1. ordered inverse spinel manganese orthotitanate: r2SCAN+U and HSE06 (remark: signs depend on the cell's orientation) piezoelectric matrix element e14 (stress-charge form) -0.02 C/m²
2. Sr2B2O5 (P-1): r2SCAN wavenumber of the most intense infrared band 1346 cm^-1, band strength A of the most intense IR absorption 2413 km/mol, total integrated IR intensity 6592 km/mol, highest polar LO phonon frequency 1479 cm^-1
3. Ba2OTe (P4/nmm, tetragonal): r2SCAN+rVV10 and r2SCAN wavenumber of the most intense infrared band 218 cm^-1, band strength A of the most intense IR absorption 1086 km/mol, total integrated IR intensity 2056 km/mol, highest polar LO phonon frequency 433 cm^-1
4. zinc tetraborate (ZnB4O7) (Cmcm, orthorhombic), at a temperature of 600 K: r2SCAN frequency ω at which the normalized cumulative κL reaches 50% 112 cm^-1, frequency ω at which the normalized cumulative κL reaches 90% 541 cm^-1
5. W3CsBr3Cl4 (P-31c, trigonal): r2SCAN+U+rVV10 (remark: without LO-TO splitting) maximum zone-center phonon frequency (no LO-TO splitting) 327 cm^-1
6. hexagonal gallium(II) sulfide: r2SCAN hole effective mass in the Fröhlich model 0.85 m_0, electron effective mass in the Fröhlich model 0.69 m_0
7. SrYCuSe2S (Cmcm): r2SCAN atomic volume 23.3 Å3/atom
8. high-temperature clinoenstatite (magnesium metasilicate), holes: HSE06+SOC thermopower at 900 K for a doping level of 1e+18 cm⁻³ 778 μV K⁻¹, thermopower at 900 K for a doping level of 1e+19 cm⁻³ 579 μV K⁻¹, thermopower at 900 K for a doping level of 1e+20 cm⁻³ 381 μV K⁻¹, thermopower at 900 K for a doping level of 1e+21 cm⁻³ 182 μV K⁻¹
9. BiGaNi2Hf2 (I-42d, tetragonal), holes: HSE06+SOC thermopower at 600 K for a doping level of 1e+18 cm⁻³ 33 μV K⁻¹, thermopower at 600 K for a doping level of 1e+19 cm⁻³ 428 μV K⁻¹, thermopower at 600 K for a doping level of 1e+20 cm⁻³ 277 μV K⁻¹, thermopower at 600 K for a doping level of 1e+21 cm⁻³ 104 μV K⁻¹
10. La8O8Te3Se (P4/mmm, tetragonal), at a temperature of 300 K: r2SCAN lattice contribution to the thermal conductivity parallel to a 8.0 W/m·K, phonon thermal conductivity along b 8.0 W/m·K, phonon thermal conductivity parallel to c 2.1 W/m·K
11. KPdZrF7 (Pnna): r2SCAN rms displacement u_rms of Zr along [100] at T = 298 K 0.081 Å, r.m.s. amplitude of vibration of zirconium parallel to the b axis at 298 K 0.094 Å, rms displacement of Zr along c at 298 K 0.092 Å, rms displacement u_rms of F along [100] at T = 298 K 0.121 Å, r.m.s. amplitude of vibration of fluorine parallel to the b axis at 298 K 0.162 Å, rms displacement of F along c at 298 K 0.131 Å
12. Hf7Ca2O16 (R-3, rhombohedral), electrons: r2SCAN+SOC maximum power factor divided by relaxation time at room temperature 10 ×10¹⁰ W/(m K² s), maximum power factor divided by relaxation time at 600 K 9.6 ×10¹⁰ W/(m K² s), maximum power factor divided by relaxation time at 900 K 10 ×10¹⁰ W/(m K² s)
13. Ba3Nb2VO9 (P-3m1): r2SCAN+U (remark: without LO-TO splitting) maximum zone-center phonon frequency (no LO-TO splitting) 746 cm^-1
14. AgSCN (C2/c): r2SCAN formation energy 0.21 eV atom⁻¹ [experiment: formation enthalpy = 21 kcal/mol]
15. ε-Cu3Sn (Pmmn): r2SCAN ∂Pa/∂T at constant strain at room temperature 7.2 MPa/K, temperature derivative of thermal pressure in the b direction at room temperature 7.4 MPa/K, c-axis thermal pressure coefficient at room temperature 6.4 MPa/K
16. Pb9TiO11 (P4): r2SCAN+rVV10 and r2SCAN (remark: signs depend on the cell's orientation) piezoelectric matrix element e14 (stress-charge form) 0.02 C/m², piezoelectric matrix element e15 (stress-charge form) -0.07 C/m², piezoelectric matrix element e31 (stress-charge form) -0.06 C/m², piezoelectric matrix element e33 (stress-charge form) -0.06 C/m²